Computed values

silver chloride (AgCl) in #186, (10-10) slab, 14.5 Å film by HSE06@PBE -> CBM depth below vacuum 4.73 eV; vs measured: AgCl (Fm-3m): electron affinity 3 eV
hafnium titanate (HfTiO4) in #119, (100) slab, 9.7 Å film by HSE06 hybrid DFT -> CBM depth below vacuum 3.60 eV